Formula  Symmetry  System  Functional  Remark  Result
wurtzite AlN with Sc on 41.7% of the cation sites  -  (0001) film at 0% biaxial strain, one quasi-random Al28Sc20N48 cell, lowest unconstrained path found for polarization reversal in 48 formula units  r2SCAN+rVV10  not checked against measurements  switching barrier 56.4 meV per formula unit
β-Si3N4  P63/m  interstitial Ir, net spin 1 μB at charge -2 and 0 μB at charge -3, in a metastable form at charge -2  HISS  one charge is never the lowest (negative U)  mass-weighted displacement ΔQ between the charge states (-2/-3) 3.59 amu^½ Å; largest displacement of an atom between the charge states (-2/-3) 0.26 Å
α-cristobalite SiO2 (101) with silanol number α_OH = 4.9 nm⁻² (single silanols)  -  surface O atom (bonded to 2 Si; 1.9 Å below the surface's top heavy atom; one of 12 alike)  HSE06 ΔSCF on r2SCAN+rVV10 geometries  its lab check passed, but had no case like this  core-level O 1s binding energy (from the vacuum level, calibrated to one measured line) 538.02 eV; core-level O 1s binding-energy shift (relative to the substrate's own line) 0.07 eV
F* on Mo(111)  -  -  RPBE//rev-vdW-DF2  the same calculation in rev-vdW-DF2 missed its lab check on binding energies  harmonic free energy of adsorption at 10 Pa (200 °C) -4.04 eV; harmonic free energy of adsorption at 10 Pa (300 °C) -3.84 eV; harmonic free energy of adsorption at 10 Pa (400 °C) -3.64 eV
wurtzite-structure GaN with 4.17% of its cation sites occupied by In  -  fully relaxed, one Ga46In2N48 SQS, lowest unconstrained polarization switching pathway found for 48 f.u.  r2SCAN+rVV10  not checked against measurements  switching barrier 119.2 meV per formula unit
amorphous Ta2O5 surface with an OH density of 4.7 nm⁻²  -  reaction [C6H5N]H* + HfCl4 → [C6H5N]HfCl3* + HCl at a full inhibitor layer of aniline (bound by aniline + OH* → C6H6N* + H2O; 3.9 per nm²), surface cell area 1.27 nm²  r2SCAN+rVV10  not checked against measurements; one patch of a glass that a learned potential made; the slab has a lower form  transition-state energy (relative to the separated reactants) 1.35 eV; activation barrier (from the adsorbed state) 1.97 eV; reaction energy (from the separated reactants to the adsorbed products) 1.09 eV; reaction energy (from the separated reactants to the separated products) 1.18 eV
4H-SiC  -  vacancy-titanium pair (v_Si–Ti_Si), 4H polytype, charge -3, spin 1/2, on the hexagonal site of Si and the quasi-cubic site of Si, about C1 symmetry, nucleus: Si with 4 C at 1.83 to 1.91 Å, 1.83 Å from the atom with the most spin, the lower in isotropic coupling's size of 2 such  r2SCAN on HSE06 geometries  the isotropic part lacks core polarization  isotropic ²⁹Si hyperfine coupling a 30.2 MHz; axial ²⁹Si hyperfine coupling b (A∥ = a + 2b) 0.89 MHz
CO adsorbed on Si0.5Ge0.5(100) with OH on the Si and H on the Ge of each dimer, on alternate sides of the row  -  molecularly adsorbed at 0.82 per nm²  RPBE-D3//r2SCAN+rVV10  not checked against measurements; one random arrangement of the alloy; at best metastable, as a reacted form is lower in r2SCAN+rVV10  adsorption energy (negative if bound) -0.21 eV
AlH(ads) → Al(ads) + H(ads) on Al3Ti(110) (Al termination)  -  -  rev-vdW-DF2  this method puts whole depositions too far uphill  reaction energy (each species adsorbed separately) 0.04 eV
adsorbate-free monoclinic HfO2(001) surface  -  ordered monolayer of the phosphonic acid C4H11O3P (R-PO(OH)2 → RPO3H* + H*, R = butyl, H* on a surface anion), surface density 3.79 molecules per nm², 1 in each cell  r2SCAN+rVV10 on rev-vdW-DF2 geometries  not checked against measurements; includes a rearrangement of the surface  reaction energy per molecule (from the uncoated surface and the gas, negative if favourable) -4.04 eV
an isolated pair of neutral P and As atoms  -  lowest electronic state found, relative to the separate atoms  scalar-relativistic CCSD(T)  not checked against measurements  interaction energy (0.5 Å apart) 994.7 eV; interaction energy (0.6 Å apart) 558.4 eV; interaction energy (0.7 Å apart) 318.9 eV; interaction energy (0.8 Å apart) 193.4 eV; interaction energy (0.9 Å apart) 123.5 eV; interaction energy (1 Å apart) 81.02 eV
gaseous Ir(Me-amd)(CO)⁻  -  rearranged, anion of: carbonyl(N,N'-dimethylacetamidinato)iridium  ωB97M-V//ωB97X-D3(BJ)  -  ground-state spin multiplicity 2
gaseous ZrF  -  name: zirconium monofluoride  binary-encounter-Bethe (BEB) theory on Hartree-Fock orbitals with an ωB97M-V threshold  not checked against measurements; Hartree-Fock's electronic state may differ from DFT's; a ground state's spin is unsure  total electron-impact ionization cross section at 50 eV 6.49 Å²; total electron-impact ionization cross section at 70 eV 6.45 Å²; total electron-impact ionization cross section at 100 eV 6.09 Å²; total electron-impact ionization cross section at 200 eV 4.77 Å²; total electron-impact ionization cross section at 500 eV 2.83 Å²; total electron-impact ionization cross section at 1000 eV 1.74 Å²
gaseous WF5(NH2)  -  -  PBE0-D3(BJ)  -  shortest W-F distance (centre to ligand) 1.834 Å; longest W-F distance (centre to ligand) 1.866 Å; W-N distance (centre to ligand) 1.930 Å; intrinsic atomic orbital charge on the central W 2.36 e; Bader charge on the central W 3.43 e
hydroxylated wurtzite ZnO(0001) (5.6 bridging OH/nm²)  -  F atom (bonded to Zn of the surface; accepting 2 H bonds from O) of reacted HF (split into F (on Zn) and H (on O)), areal coverage of 0.92 per square nanometer  PBEsol ΔSCF on r2SCAN+rVV10 geometries  not checked against measurements; the slab has an unscreened polarization field; other products may be lower  core-level F 1s binding-energy shift (relative to F bonded to H in gaseous HF) -7.36 eV
gas-phase dissociation BEt → B + C2H5  -  -  r2SCAN-D4//ωB97X-D3(BJ)  not checked against measurements  bond dissociation energy at 0 K 3.49 eV